Crystal  System  Theory  Remark  ⁷¹Ga quadrupole coupling C_Q (eQV_zz/h) [MHz]  Quadrupole asymmetry parameter η
melt-quenched amorphous InGaZnO₄ (quench rate 3 K/ps)  Ga atom (bonded to 4 O; 2.73 Å from the defect) at interstitial H (charge -1; as H on metal; nearest metals Zn at 1.8 Å, In at 2.0 Å, In at 2.4 Å, Ga at 2.7 Å and Ga at 2.7 Å)  r2SCAN  such values missed their lab check; a learned potential made the glass; usually not the lowest form at this charge  10.2  0.80